{"compound": "MnGaGe", "space_group": "Fmmm", "method": "HSE12s", "remark": "doubtful", "volume [Å³ per atom]": 18.3}